Simulation summary

Within LDA, Pb3Hg2Se5 (R3m) is found to have a calculated band-gap energy of 0.28 eV.

Within PET-OMAD-S (machine-learned potential), Cd2Zn2S3Se (R3m) is found to have an E_form of -0.67 eV per atom.